{"formula": "α-cristobalite SiO2(101) with 4.9 single silanols per nm²", "case": "surface O atom (bonded to Si, and to Hf of the adsorbate; 0.3 Å below the adsorbate-free surface's top heavy atom) beside the adsorbed product of the step O-Hf(NEt2)3* + NH3 → O-Hf(NH2)(NEt2)2* + HNEt2 (earlier: Hf(NEt2)4 binds at O-H and loses NEt2 as HNEt2), coverage 0.61 per nm²", "xc": "PBEsol ΔSCF on r²SCAN+rVV10 geometries", "remark": "its lab check passed, but had no case like this; the product may have lower forms", "O 1s core ionization energy (relative to the vacuum level of the surface with no adsorbate, calibrated using one experimental peak) [eV]": 536.40, "binding energy offset of the oxygen 1s photoemission peak from the substrate's own peak [eV]": -1.54}